First-principles data

Task: estimate the PET-OMat-S (machine-learned potential) result for the (111) surface of L12 Fe3Ni (Pm-3m) (6.0 Å film).
Answer: surface energy 2.22 J/m2

Task: estimate the GGA-PBEsol result for Sc2Sr2CAs2 (P-6m2, #187).
Answer: density of states within about 0.4 eV of the Fermi level 0.459 states/eV per atom

Task: estimate the GGA-PBE result for the (001) surface of galena (PbS) (Fm-3m) (11.8 Å film) (remark: doubtful: it includes the strain energy of another functional's geometry).
Answer: surface energy 0.17 J/m2

Q: What does BLYP give for a neutral Sc vacancy (site 1 of 2) in Sc2AsPO8 (I-4m2) (36-atom cell)?
A: The net spin moment of the cell is 2.998 μB and the largest spin moment on one atom is 0.394 μB.

Task: estimate the r²SCAN+rVV10 result for TaNbAsP (Imm2).
Answer: density of states within about 0.4 eV of the Fermi level 0.208 states/eV per atom

Q: What does GGA-PBEsol give for Mg8S6SeTe (Cm)?
A: The energy of formation is -1.29 eV/atom.

Q: What does r²SCAN give for a neutral missing O atom (V_O) in α-cristobalite SiO2 (24-atom cell, Si-rich)?
A: The defect formation energy is 0.96 eV.

Task: estimate the GGA-PBE result for a neutral Si-on-Pt antisite (site 1 of 2) in LaYPt4Si4 (Cmmm) (30-atom cell).
Answer: density of states within about 0.4 eV of the Fermi level 0.367 states/eV per atom